DFT results

compound; case; theory; remark; result
CH3C(CH2)O* → CH3C(CH)O* + H* on Ru(0001); -; RPBE//rev-vdW-DF2; -; activation energy from the adsorbed reactant 0.22 eV
amorphous In-Ga oxide (In:Ga = 1:1); "O atom (bonded to 2 In and 1 Ga; 3.11 Å from the defect) at interstitial H (charge -1; as a hydroxyl; nearest metals Ga at 2.5 Å, In at 2.7 Å, Ga at 2.8 Å, In at 3.1 Å and Ga at 3.3 Å)"; LAK on r2SCAN geometries; "such values missed their lab check; a learned potential made the glass; it may ionize in a larger cell; metals trap two of the electrons, and in HSE06 such forms are almost never as stable as charge +1; includes a lasting rearrangement of the glass"; ¹⁷O NMR quadrupolar coupling parameter C_Q 4.77 MHz
amorphous InGaZnO4 (cooled at 3 K/ps); O atom (bonded to 1 In and 2 Zn at 1.92 to 2.33 Å), defect-free, quenched sample 2; r2SCAN; "such values missed their lab check; a learned potential made the glass"; "¹⁷O NMR quadrupolar coupling parameter C_Q 1.54 MHz; EFG tensor asymmetry 0.30"
silicon; Hf at an interstitial site (Hf_i), spin magnetic moments of 3 and 2 μB in charge states +1 and 0, respectively; HISS; the spin is unsure; "mass-weighted atomic displacement between the relaxed +1 and 0 charge states 0.79 amu^½ Å; max. atomic displacement, +1/0 0.04 angstrom"
single Au atom on S-deficient freestanding monolayer 1T-ZrS2, one S atom removed from the top surface; -; RPBE on r2SCAN+rVV10 geometries; the same calculation in r2SCAN+rVV10 missed its lab check; "binding strength at the deepest site, measured from the isolated atom (positive if bound) 2.97 eV; energy at the penetration transition state, referenced to the free atom -0.05 eV; relative energy of the deepest site (zero: adatom on pristine sheet) -2.21 eV; energy change from an adatom on the pristine sheet to the transition state for crossing the sheet 0.70 eV"
wurtzite GaN with 33.3% Gd on the cation sublattice; zero pressure, single Ga32Gd16N48 SQS realization, uniform (no nucleation or domain walls) switching through the layered hexagonal structure; LDA; "the same calculation in r2SCAN+rVV10 missed its lab check; real films switch at far lower fields"; "forward intrinsic coercive field (maximum-slope estimate from the switching path) 23.9 MV/cm; intrinsic coercive field from the maximum slope of the switching path, backward 25.2 MV/cm"
amorphous In-Ga-Zn oxide (In:Ga:Zn = 1:3:2); "O atom (bonded to 1 In and 2 Ga; 3.78 Å from the defect) at an O vacancy holding two H (charge +2; as one H on metal and a hydroxyl; the missing O was bonded to 2 In and 1 Ga; nearest metals Ga at 1.9 Å, In at 2.1 Å, In at 2.2 Å, Ga at 3.2 Å and Ga at 3.2 Å)"; HSE06 on r2SCAN geometries; "such values missed their lab check; a learned potential made the glass"; ¹⁷O NMR quadrupolar coupling parameter C_Q 5.36 MHz
gaseous BiI; name: bismuth monoiodide; CCSD(T)//ωB97X-D3(BJ); "not checked against measurements; a ground state's spin is unsure; probably a little low, as the bonds to iodine come out too short"; vertical detachment energy (VDE) of the anion 1.70 eV
(111) slab in vacuum with 5 cation layers cleaved from bulk cubic ZrO2 (space group P-43m); at -1.5% biaxial strain, bare, held to its symmetry; r2SCAN+rVV10; "not checked against measurements; keeps its phase only while its symmetry is held"; "tensile surface stress along the 7.11 Å in-plane lattice vector (compression negative) 5.38 N/m; diagonal component of the surface stress tensor perpendicular to the 7.11 Å lattice vector (tension taken as positive) 5.37 N/m; shear surface stress along the 7.11 Å cell edge (absolute value) 0.01 N/m"
a 4-atom Au cluster on monolayer h-BN; lowest form found, unreacted with the surface; HSE06+D3(BJ)//r2SCAN+rVV10; the same calculation in r2SCAN+rVV10 missed its lab check; "−E_form per atom of the adsorbed cluster, relative to isolated adatoms (positive = stable) 1.49 eV; per-atom atomization energy of the supported cluster, to free atoms and the bare surface 1.80 eV; energy required to break up into separate 2- and 2-atom clusters on the surface 0.99 eV"
4H-silicon carbide; P atom occupying a Si lattice site paired with H at an interstitial site (P_Si–H_i), 4H polytype, charge +1, spin 1/2, on the hexagonal site of Si, about C3v symmetry, nucleus: P with 1 H at 1.75 Å and 3 C at 1.77 Å, part of the defect and with the most spin; PBEsol on HSE06 geometries; this charge is never the stable one; atomic spin population (Voronoi partitioning) 0.347 electrons
α-cristobalite SiO2(101) with 4.9 single silanols per nm²; "band of the antisymmetric C-H stretch of CH2 bonded to two C (mixed with the antisymmetric C-H stretch of CH3 bonded to C; one mode per cell) at the reacting site after the step O-H* + Si(nPr)(OMe)3 → O-Si(nPr)(OMe)2* + MeOH, 1.6 nm² cell"; rev-vdW-DF2; "not checked against measurements; the product may have lower forms"; IR intensity per cell with the field normal to the surface 1.3 km/mol
gas-phase dissociation GaH2(NEt2) → GaH(NEt2) + H; -; CCSD(T)//ωB97X-D3(BJ); not checked against measurements; bond dissociation energy at 0 K 3.50 eV
gas-phase dissociative electron attachment e⁻ + Si(OH)2(OEt)2 → Si(OH)2(OEt)⁻ + OEt; -; r2SCAN-D4//ωB97X-D3(BJ); "not checked against measurements; a structure keeps a stray imaginary mode"; thermochemical threshold E_th(0 K) 3.77 eV
Si2=N• dangling bond near the Si2N2O/Si(001) interface; 4.7 Å into the amorphous Si2N2O from interface 2, total charge 0, reaction: N-H + H′2 → N-H′ + HH′; r2SCAN; "one path at one site in one model; only H's modes are counted; not checked against measurements"; "ΔE_ZPE‡ (forward, H) -0.079 eV; zero-point energy correction to the forward activation energy, with deuterium -0.056 eV; zero-point shift of the backward barrier, protium -0.081 eV; ZPE correction to the reverse activation energy (D) -0.057 eV; change in reaction energy due to zero-point energy, for hydrogen 0.002 eV; difference in zero-point energy between products and reactants, with deuterium 0.001 eV"
NH2 on hydroxyl-covered monoclinic HfO2 (-111) with μ1-OH, bridging OH and H2O densities of 2.3, 2.3 and 2.3 nm⁻², respectively; non-dissociative adsorption, θ = 0.76 nm⁻²; r2SCAN+rVV10; -; "shortest adsorbate–surface N–Hf distance 2.28 angstrom; largest change in N-H bond length on adsorption -0.008 angstrom"